First-principles data

crystal  space group  system  method  remark  result  experiment
orthorhombic BaSi2  Pnma  under biaxial strain of -1.5% in the (010) plane  r²SCAN  -  hole effective mass mh* harmonically averaged over directions 0.512 m_0; E_strain 2.952 meV atom⁻¹; average in-plane stress (σxx + σyy)/2 (tensile > 0) -1.069 GPa  -
LiSr2AuO4  P4/mmm  +1% biaxial strain in the (001) plane  r²SCAN  -  hole effective mass mh* harmonically averaged over directions 1.359 m_0; E_strain 2.195 meV atom⁻¹; average in-plane stress (σxx + σyy)/2 (tensile > 0) 2.758 GPa  -
rhombohedral Al4ZnP4S  R3m  -  rSCAN  -  hole effective mass mh* harmonically averaged over directions 0.469 m_0  -
Kr  Fm-3m  at 6 GPa  rSCAN  doubtful  hole effective mass mh* harmonically averaged over directions 1.069 m_0  -
monoclinic Ga2Li2S3Te  C2  -  LDA  -  hole effective mass mh* harmonically averaged over directions 0.520 m_0  -
monoclinic InSe  C2/m  under biaxial strain of -0.5% in the (100) plane  TASK  doubtful  hole effective mass mh* harmonically averaged over directions 0.354 m_0  unstrained InSe (γ, R3m): hole mass = 0.17 m_e (along c, photoluminescence)
monoclinic Ba4SbBr5  C2/m  -  r²SCAN  doubtful  hole effective mass mh* harmonically averaged over directions 1.700 m_0  -
CO2-III  Cmce  +2.4% uniaxial strain parallel to [100]  GLLB-SC  -  hole effective mass mh* harmonically averaged over directions 6.115 m_0  -
orthorhombic MoW3O12  Pmmm  -  r²SCAN  doubtful  hole effective mass mh* harmonically averaged over directions 1.668 m_0  -
tetragonal VNbSc2O8  I-4m2  -  AK13  -  hole effective mass mh* harmonically averaged over directions 3.728 m_0  -
cubic Hg3SnS4  P-43m  under biaxial strain of +1% in the (001) plane  HSE06  doubtful  hole effective mass mh* harmonically averaged over directions 0.973 m_0  -
tetragonal La3Ag4SbO4S4  I4mm  -  GGA-PBEsol  doubtful  hole effective mass mh* harmonically averaged over directions 1.064 m_0  -
monoclinic ScYNa2Te4  P2/m  -  GGA-PBEsol  -  hole effective mass mh* harmonically averaged over directions 0.286 m_0; polycrystalline shear modulus in the Voigt-Reuss-Hill approximation 20.16 GPa; VRH Young's modulus 50.42 GPa; Poisson's ratio νH in the Hill approximation 0.250; speed of sound (longitudinal, polycrystalline) 3.524 km/s  -
trigonal Ge2In2S5  P-3m1  -  LDA  -  hole effective mass mh* harmonically averaged over directions 0.783 m_0  -
monoclinic CrBiI6  C2  -  MGGAC  -  hole effective mass mh* harmonically averaged over directions 1.387 m_0; maximum local spin moment 3.149 μ_B  -
rhombohedral FeBiO3  -  under biaxial strain of +2% in the (11-20) plane  HSE06  doubtful  hole effective mass mh* harmonically averaged over directions 1.832 m_0  -